At the MACE-MPA-0 (machine-learned potential) level, Cu₂HgGeS₃Se [Cm, monoclinic] (remark: without LO-TO splitting) shows a highest-frequency Γ mode without LO–TO splitting of 314 cm⁻¹.